Zn diffusion along the Σ17 (410)[001] symmetric tilt grain boundary in fcc Cu
functional: RPBE
remark: the same calculation in r2SCAN missed its lab check
energy of the substitutional Zn above the most stable state of Zn there: 0.00 eV
energy of the pair of substitutional Zn and a vacancy on Cu sites above the most stable state of Zn there: 0.36 eV
energy of the Zn interstitial or interstitialcy above the most stable state of Zn there: 0.31 eV

zinc diffusion along the coincidence-site-lattice interface between rhodium (111) and titanium-terminated TiN(111), matched at 16:13 surface cells, rotated by 13.9°, TiN strained by -0.4% and -0.4%
functional: RPBE
remark: the same calculation in r2SCAN missed its lab check; an idealized interface
energy of the substitutional Zn above the most stable state of Zn there: 0.00 eV

Zn diffusion along the Σ5 (310)[001] symmetric tilt grain boundary in fcc Rh
functional: RPBE
remark: the same calculation in r2SCAN missed its lab check
energy of the substitutional Zn above the most stable state of Zn there: 0.00 eV
energy of the pair of substitutional Zn and a vacancy on Rh sites above the most stable state of Zn there: 1.08 eV
energy of the Zn interstitial or interstitialcy above the most stable state of Zn there: 0.59 eV